Calculated properties

- Ca3BiN(110) covered by Ba2OTe(001), coincidence cell 2: r2SCAN+rVV10 with HSE06 band edges valence offset (film less substrate) -2.69 eV, conduction offset (film less substrate) -0.986 eV
- NdTe(100) on NaTmS2(10-14): r2SCAN+rVV10 (remark: this method failed a lab check: work of separation) work of separation 0.379 J/m²